First-principles data

## Pd-Pt-Cu compound Pd$_{5}$Pt$_{2}$Cu (I4/mmm, No. 139)
r2SCAN results
magnetization M: 0.00 Bohr magnetons per atom

## vanadium iron nitride (V$_{3}$FeN) (Cmcm, No. 63)
r2SCAN results
ρ × λ (worst axis): 21.7 ×10⁻¹⁶ Ω m²

## magnesium palladium telluride (MgPd$_{4}$Te) (Amm2, No. 38)
HSE06 results
bandgap calculated with spin–orbit coupling (SOC): 0.00 eV

## Ni4RuZn5 (Pmmm)
r2SCAN results
average Bader charge of Ni: -0.22 e
average Bader charge of Ru: -0.33 e
average Bader charge of Zn: 0.24 e

## scandium zinc tin oxide (Sc$_{4}$ZnSnO) (Cmcm, No. 63)
r2SCAN results
closest Sc–O contact distance: 2.13 Å
closest Sc–Zn contact distance: 2.89 Å
closest Sc–Sn contact distance: 2.93 Å

## gadolinium lutetium oxide (GdLuO$_{3}$) (Pnma, No. 62)
r2SCAN results
density of states effective mass for electrons: 28 m_0
effective density of states in the conduction band at 300 K: 3.7e+21 per cm³
energy of the next same-spin conduction band above the lowest conduction band: 0.00 eV
effective mass (holes): 1.9 m_0
valence-band density-of-states effective mass: 1.9 m_0
effective DOS N$_{v}$ (T = 300 K): 6.8e+19 per cm³

## Ac2BiScS6 (P21/c)
r²SCAN+rVV10 results
average volume per atom: 25.4 Å³ per atom

## Ca-Pt-Ag compound CaPtAg (Imma, No. 74)
r2SCAN results
shear modulus: 40.8 GPa
Young's modulus: 108 GPa
Poisson's ratio: 0.32
mass per unit volume: 9.56 g/cm³
bulk modulus B: 102 GPa
universal anisotropy index (5G_V/G$_{R}$ + K$_{V}$/K$_{R}$ − 6): 0.50

## barium lanthanum telluride (BaLaTe$_{2}$) (P6$_{3}$/mmc, No. 194)
r²SCAN+rVV10 results
centre of gravity of the occupied Te 5s states with respect to the Fermi energy: -11.91 eV
Te 5p PDOS per atom integrated over occupied states: 4.8
centre of gravity of the occupied Te 5p states with respect to the Fermi energy: -3.65 eV

## Nb-Pd-Au compound NbPd$_{9}$Au$_{2}$ (P4/mmm, No. 123)
r2SCAN results
interband ε$_{2}$ at 3 eV: 16
interband ε$_{2}$ at 5 eV: 5.8

## CaGd$_{2}$B$_{10}$O$_{19}$ (C2, No. 5)
r2SCAN results
O 2p PDOS per atom integrated over occupied states: 4.9
occupied O 2p band centre relative to the VBM: -3.09 eV

## calcium aluminum tungsten oxide (Ca$_{2}$AlWO$_{6}$) (P2$_{1}$/c, No. 14)
r²SCAN+U results
Al 3p PDOS per atom integrated over occupied states: 0.7
occupied Al 3p band centre relative to the VBM: -6.29 eV
W 5d PDOS per atom integrated over occupied states: 3.3
occupied W 5d band centre relative to the VBM: -5.58 eV
O 2p PDOS per atom integrated over occupied states: 5.1
occupied O 2p band centre relative to the VBM: -4.52 eV

## Sc3CoIn3Ge2 (P-62m)
r2SCAN results
average Bader charge of Sc: 1.50 e
average Bader charge of Co: -0.97 e
average Bader charge of In: -0.15 e
average Bader charge of Ge: -1.54 e

## yttrium indium telluride (YInTe$_{2}$) (R3m, No. 160)
r²SCAN+rVV10 results
bulk modulus divided by modulus of rigidity: 1.80
longitudinal sound velocity: 3.20 km s⁻¹
transverse elastic wave velocity v$_{t}$: 1.81 km s⁻¹
Debye sound velocity v$_{D}$: 2.01 km s⁻¹
Debye temperature (Θ$_{D}$): 185 K
theoretical minimum κ$_{L}$: 0.36 W m-1 K-1

## lithium nickel uranium sulfide (LiNiUS$_{3}$) (P2$_{1}$/m, No. 11)
r2SCAN results
ρ × λ (worst axis): 870 ×10⁻¹⁶ Ω m²
transport spin polarization: 89 %

## cesium scandium selenide (Cs$_{3}$ScSe$_{3}$) (C2/m, No. 12)
r²SCAN+rVV10 results
energy spacing of the two uppermost valence bands: 0.04 eV

## yttrium zirconium manganese germanide (YZrMn$_{4}$Ge$_{4}$) (P4/mmm, No. 123)
r2SCAN results
average Bader charge of Y: 1.69 e
average Bader charge of Zr: 1.52 e
average Bader charge of Mn: 0.40 e
average Bader charge of Ge: -1.20 e

## Tl2PbTeO8 (P2/m)
HSE06 results
calculated smallest direct gap: 0.54 eV
bandgap calculated with spin–orbit coupling (SOC): 0.47 eV
calculated direct gap E$_{g}$,dir with spin-orbit coupling included: 0.54 eV

## MnCo4Ga5 (P4/mmm)
r2SCAN results
plasma energy: 3.92 eV
RMS Fermi velocity: 4.46 ×10⁵ m/s
ρ$_{0λ}$ product: 15.1 ×10⁻¹⁶ Ω m²
plasma frequency along the direction where it is lowest: 2.37 eV
maximum plasma energy ħω_p: 4.50 eV
resistivity × MFP along the best axis: 11.4 ×10⁻¹⁶ Ω m²

## Bi$_{3}$TiSbO$_{9}$ (P2$_{1}$, No. 4)
HSE06 results
calculated energy band gap: 4.33 eV

## C14H16O2 (P21)
r²SCAN+rVV10 results
conduction-band effective mass along b: 4.2 m_0
electron effective mass m$_{e}$* at 7° to [10$\bar{1}$]: 11 m_0

## barium indium oxide (Ba$_{9}$In$_{3}$O$_{2}$) (P$\bar{3}$m1, No. 164)
r2SCAN results
interstitial electron count per f.u.: 0.37

## HgInF6 (P-1)
r2SCAN results
calculated energy band gap: 0.62 eV

## thallium manganese neptunium sulfide (TlMnNpS$_{4}$) (P2$_{1}$/m, No. 11)
r2SCAN results
N(E$_{F}$): 0.16 per eV per atom